First-principles data

At the ωB97M-V/C-PCM//B3LYP-D4 level, the aqueous cleavage of the Sn-O bond of Sn(CH3)(OH)2-OSn(OH)2CH3 (a cluster model of a tin-oxo resist) by water (helped by NH3) (3 further explicit waters, etchant at 1 mol/L, hydrolysis) (remark: this method missed its lab check; includes the metal's uptake of water; the metal may hold too few waters; forms with a further bridge, which can be much lower, were left out) shows a Gibbs free energy of association of the separated reactants into the reactant complex at 25 °C of -25.7 kJ/mol and a ΔGPC relative to isolated reactants (T = 25 °C) of -17.3 kJ/mol.
At the DD-r²SCAN level, Pt on Hf's site in HfZrO4 [Pc] (an ordered alloy, in its lowest form at each charge) (remark: not checked against measurements) shows a (+1/0) defect level above the top of the valence band of 1.37 eV, a pressure derivative of the (+1/0) level position above the valence-band maximum of -6 meV/GPa and a linear pressure coefficient of E_CBM − ε(+1/0) of 19 meV/GPa.